Calculated properties

| crystal | case | theory | remark | result |
|---|---|---|---|---|
| a shorted capacitor of wurtzite Al0.67Sc0.33N (0001) between Mo(110) electrodes | 8 cation planes thick, ordered alloy with zigzag chains of the rarer cation, bcc Mo strained to fit the film, abrupt single-domain model, with 1 N removed and 1 O added for each outermost cation at its top interface, polarized toward the top interface, planes counted from the interface that the polarization points away from | r2SCAN+rVV10 | not checked against measurements | mean cation Bader charge q_Bader in cation plane 7 2.25 e; mean cation Bader charge q_Bader in cation plane 8 1.63 e |
| short-circuited MoSi2(110)/wurtzite Al0.86Sc0.14N(0001)/MoSi2(110) capacitor | 8 cation planes thick, ordered alloy with zigzag chains of the rarer cation, tetragonal MoSi2 strained to fit the film, abrupt single-domain model, planes counted from the interface that the polarization points away from | r2SCAN+rVV10 | not checked against measurements; the electrode is strained by up to 7.5%; an electrode reconstructed | mean cation Bader charge q_Bader in cation plane 7 2.32 e; mean cation Bader charge q_Bader in cation plane 8 2.19 e |
| shorted FeCAP made of (001)-oriented Pca21 HfO2 and W(110) electrodes | 8 cation planes thick, bcc W strained to fit the film, abrupt single-domain model, polarization counted from cubic fluorite, with 1/2 N added for each outermost cation at its top interface, polarized away from the top interface, planes counted from the interface that the polarization points away from | r2SCAN+rVV10 | not checked against measurements | mean cation Bader charge q_Bader in cation plane 7 2.65 e; mean cation Bader charge q_Bader in cation plane 8 2.29 e |
| short-circuited RuO2(100)/Hf0.5Zr0.5O2(001)/RuO2(100) capacitor with a polar Pca2_1 film and O-terminated electrodes | 8 cation planes thick, ordered alloy, rutile RuO2 strained to fit the film, abrupt single-domain model, polarization counted from cubic fluorite, with 1/2 H added for each outermost cation at its top interface, polarized away from the top interface, planes counted from the interface that the polarization points away from | r2SCAN+rVV10 | not checked against measurements | mean cation Bader charge q_Bader in cation plane 7 2.66 e; mean cation Bader charge q_Bader in cation plane 8 2.62 e |
| zero-bias junction of w-Al0.67Sc0.33N(0001) with Ti-terminated TiN(111) on both sides | 8 cation planes thick, ordered alloy with zigzag chains of the rarer cation, rock-salt TiN strained to fit the film, abrupt single-domain model, with Al in place of all the outermost cations at its top interface, polarized away from the top interface, planes counted from the interface that the polarization points away from | r2SCAN+rVV10 | not checked against measurements; the electrode is strained by up to 5.6% | mean cation Bader charge q_Bader in cation plane 7 2.22 e; mean cation Bader charge q_Bader in cation plane 8 1.74 e |
| RuO2(110)/BaTiO3(001)/RuO2(110) capacitor (P4mm film, O-terminated electrodes) under short-circuit conditions | 11 cation planes thick, ending in BaO, rutile RuO2 strained to fit the film, single domain, polarity named as it started, planes counted from the interface that the polarization points away from | r2SCAN+rVV10 | not checked against measurements; the film didn't stay uniform, so its phase and any polarization are only the starting ones; an interface reacted | mean cation Bader charge q_Bader in cation plane 7 1.56 e; mean cation Bader charge q_Bader in cation plane 8 2.29 e; mean cation Bader charge q_Bader in cation plane 9 1.56 e; mean cation Bader charge q_Bader in cation plane 10 2.25 e; mean cation Bader charge q_Bader in cation plane 11 1.59 e |
| shorted capacitor of wurtzite Al0.67Sc0.33N (0001) on Pt(111) and under Nb-ended NbN(111) | 8 cation planes thick, ordered alloy with zigzag chains of the rarer cation, fcc Pt and rock-salt NbN strained to fit the film, abrupt single-domain model, polarized away from the top interface, planes counted from the interface that the polarization points away from | r2SCAN+rVV10 | not checked against measurements; the top electrode is strained by up to 5.0% | mean cation Bader charge q_Bader in cation plane 7 2.23 e; mean cation Bader charge q_Bader in cation plane 8 2.18 e |
| short-circuited Ti(0001)/wurtzite Al0.86Sc0.14N(0001)/Ti(0001) capacitor | thickness 8 cation planes, ordered alloy with minority-cation zigzag chains, hcp Ti at the film's in-plane lattice, single-domain, layers numbered from the interface with negative bound charge (P pointing away from it) | r2SCAN+rVV10 | not checked against measurements; an interface reacted | mean cation Bader charge q_Bader in cation plane 7 2.32 e; mean cation Bader charge q_Bader in cation plane 8 1.66 e |
| a shorted capacitor of polar (Pca21) HfO2 (001) between Ti-ended TiN(111) electrodes | 8 cation planes thick, rock-salt TiN strained to fit the film, abrupt single-domain model, polarization counted from cubic fluorite, with 1/2 O removed and 1/2 N added for each outermost cation at its top interface, polarized toward the top interface, planes counted from the interface that the polarization points away from | r2SCAN+rVV10 | not checked against measurements | mean cation Bader charge q_Bader in cation plane 7 2.62 e; mean cation Bader charge q_Bader in cation plane 8 1.89 e |